First-principles data

According to HSE12s, AgTe<sub>6</sub>Ti<sub>3</sub> (10-10) (R-3) (7.6 Å slab) has a density of states within about 0.2 eV of the Fermi level of 0.429 states/eV per atom.
According to MS0, the (100) surface plane of ZnAs<sub>2</sub> (zinc diarsenide) (P4<sub>3</sub>2<sub>1</sub>2) (8.0 Å slab) (remark: doubtful: it includes the strain energy of another functional's geometry) has a surface energy of 0.79 J/m².
According to GGA-PBEsol, GeSSc<sub>2</sub> (10-10) (R-3m) (4.3 Å slab) has a surface energy of 1.21 J/m².
According to HISS, the (100) surface of Ag2S3 (Fdd2) (15.0 Å film) has a computed band gap of 2.22 eV.